First-principles data

regular Si-Si bond with added H and NH2 near the interface of nitrided SiO2 on Si(001), z = 1.2 Å into Si, with z = 0 at interface 1; HSE (remark: one site in one model; one charge is only metastable; a lower structure may be missing; this method missed its lab check); E(+2/0) − EV, with EV of Si -0.19 eV; E(+1/0) − EV, with EV of Si -0.62 eV
O interstitial near the interfaces of a HfO2/SiO2/Si(110) gate stack, 3.5 Å into the amorphous HfO2 from interface 3, the second interface of SiO2 with HfO2, bonded to 1 Hf + 1 Si at charge 0, bonded to 2 Hf + 1 Si at charge -2; TASK (remark: one site in one model; one charge is only metastable; the defect moves or rebonds away from this site; its depth differs with its charge; the same calculation in HSE06 missed its lab check); E(0/-2) − EV, with EV of Si -0.52 eV